DFT results

Calculations on SiCl2(ads) → SiCl(ads) + Cl(ads) on the Ru(0001) surface with harmonic transition-state theory on RPBE//rev-vdW-DF2 yield a lg(k_fwd/s⁻¹) at 200 °C of 11.4, a lg(k_fwd/s⁻¹) at 300 °C of 11.7, a lg(k_fwd/s⁻¹) at 400 °C of 11.8, a log10 of the reverse rate constant in s⁻¹ at 300 °C, per site at unit coverages of 5.6 and a log10 of the reactive uptake coefficient per gas-surface collision at T = 300 °C of 0.0.